RuNiSi(100) surface (space group Pnma, #62), thickness t = 8.2 Å by HSE12s -> average DOS within approximately ±0.2 eV of the Fermi level 0.606 states/eV per atom
CaCoS2O8 (space group C2/m), neutral O vacancy (site 1 of 3), 36-atom cell by HSE06 -> calculated maximum gap around the Fermi energy 4.488 eV, calculated ε(lowest unoccupied) − ε(highest occupied) 4.488 eV, net spin magnetic moment per cell 9 μ_B, largest single-site spin moment (m_max) 2.709 μ_B
Sn2ZnO3 (space group Pmn21) by LDA -> calculated E_gap 1.0 eV
pyrite-type stannic oxide (space group Pa-3, #205), P-for-Sn substitution, substitution level 1/8 by r2SCAN -> a-axis lattice constant 5.064 Å, avg. dopant–NN distance (6 neighbors) 1.790 Å, atomic volume change ΔΩ/Ω0 -2.764 %
TiNi3Zn2(10-10) surface (space group P-3m1, #164), thickness t = 3.5 Å by BEEF-vdW (remark: doubtful: it includes the strain energy of another functional's geometry) -> specific surface energy 1.8 J/m2
BiTe2 (space group C2/m), neutral Bi vacancy (site 1 of 2), 36-atom cell, Te-rich by r2SCAN+D3(BJ) (remark: doubtful) -> formation energy 1.3 eV
MgZrAu6 (space group C2/m, #12) by r2SCAN -> a-axis lattice constant 9.131 Å, b lattice parameter 4.207 Å, c-axis lattice parameter 8.341 Å
Sc2TeS (space group P63/mmc), (11-20) surface, 5.7 Å film by MACE-MPA-0 (machine-learned potential) -> specific surface energy 0.8 J/m2
CrMn2Ga (space group P4/mmm, #123) by PBEsol (remark: doubtful) -> single-crystal elastic constant C12 149.1 GPa, single-crystal elastic constant C13 183.6 GPa, single-crystal elastic constant C33 309.1 GPa, single-crystal elastic constant C44 102.8 GPa, largest single-site spin moment (m_max) 0.654 μ_B, Voigt-Reuss-Hill Poisson ratio ν_VRH 0.313
CsRbAg2ZrTe4 (space group P2), Bi substituting for Te (site 1 of 2), 1 in 16 by PBEsol (remark: doubtful: the moment doesn't fit the electron count, so bands are partly filled on this k-mesh) -> net spin magnetic moment per cell 0.750 μ_B, largest single-site spin moment (m_max) 0.187 μ_B
Al6As5Sb (space group Pmm2), neutral Al-on-Sb antisite, 72-atom cell by r2SCAN (remark: doubtful: the moment doesn't fit the electron count, so bands are partly filled on this k-mesh) -> net spin magnetic moment per cell 1 μ_B, largest single-site spin moment (m_max) 0.180 μ_B
In4AlN5 (space group I-4m2, #119) by HSE12 -> average electron effective mass 0.13 m0
GaB4P4Sb (space group Imm2, #44) by HSE06 -> average DOS within approximately ±0.4 eV of the Fermi level 0.010 states/eV per atom
AgAu3Cu2Sn2 (space group Pm, #6), neutral Sn vacancy defect (8-fold site), 32-atom cell, μi = μi(pure element) by PET-MAD-S 1.6 (machine-learned potential) -> formation energy 0.9 eV
RhCu4Zn5(110) surface (space group P4/mmm, #123), thickness t = 4.2 Å by PBEsol (remark: doubtful) -> average DOS within approximately ±0.2 eV of the Fermi level 0.461 states/eV per atom
W2Mo4RuIr (space group Pmmm, #47) by HSE06 -> Debye temperature ΘD from the average sound velocity 406.3 K
Rb2TiCl4Br2 (space group I4/mmm, #139) by MS-PBEl (remark: doubtful: it includes the strain energy of another functional's geometry) -> heat of formation -1.8 eV/atom
Zr2Nb2CN (space group P4mm, #99), vanadium-for-Nb substitution (next to 4 C and 1 N), substitution level 1/8 by r2SCAN+D3(BJ)-ATM+SOC -> average DOS within approximately ±0.4 eV of the Fermi level 0.682 states/eV per atom
Ba2NiP (space group R3m, #160), La-for-Ba substitution (site 2 of 2), substitution level 1/14 by N12 -> average DOS within approximately ±0.4 eV of the Fermi level 0.675 states/eV per atom
TaNbWMo (space group Cmm2), neutral Ta-on-W antisite, 36-atom cell by r2SCAN -> mean outward NN displacement Δr around the defect 0.028 Å, largest atomic shift in the host crystal 0.033 Å
SrCaWO5 (space group P1, #1) by PBEsol -> ε∞ (isotropic average) 3.610, direction-averaged n(0) 1.900
Zr4C3 (space group Cmmm) by r2SCAN -> average DOS within approximately ±0.4 eV of the Fermi level 0.394 states/eV per atom
Ba9In4 (space group P-1, #2), neutral Ba vacancy defect (3-fold site), supercell of 26 atoms by BEEF-vdW -> average DOS within approximately ±0.4 eV of the Fermi level 1.203 states/eV per atom
monoclinic lanthanum orthotantalate, Sn-for-Ta substitution, substitution level 1/4 by r2SCAN -> ΔE_sub 7.3 eV
Ti3Ta2NbRu6 (space group I4/mmm, #139), neutral Ta-on-Ti antisite (site 1 of 2), 24-atom cell, μi = μi(pure element) by r2SCAN-L (remark: doubtful: it includes the strain energy of another functional's geometry) -> formation energy 1.2 eV
cesium tetrafluoroarsenite (CsAsF4) (space group C2, #5) by r2SCAN -> calculated E_gap 5.2 eV
PtBr2I2 (space group Cmmm, #65), Te-for-I substitution, substitution level 1/10 by LDA -> net spin magnetic moment per cell 1 μ_B, largest single-site spin moment (m_max) 0.345 μ_B
Ti6Pt7Al16 (space group Fm-3m, #225), Au-for-Pt substitution (site 1 of 2), substitution level 1/7 by HSE06 -> average DOS within approximately ±0.4 eV of the Fermi level 0.218 states/eV per atom
CsAuH3(100) surface (space group I4/mmm, #139), thickness t = 9.3 Å by PET-MAD-S 1.6 (machine-learned potential) -> specific surface energy 0.2 J/m2
monoclinic sodium metathioantimonite(001) surface, thickness t = 5.7 Å by HSE06 -> avg. NN distance rNN 2.511 Å, slab thickness d between the centres of the outermost atoms 3.119 Å, shortest interatomic distance 2.350 Å
KTlO2 (space group R-3m), (11-20) surface, 5.2 Å film by r2SCAN -> E_vac − E_CBM 2.9 eV
CoCu2Al4 (space group R-3m, #166), neutral O interstitial, 28-atom cell, μi = μi(pure element) by PBEsol -> formation energy -2.9 eV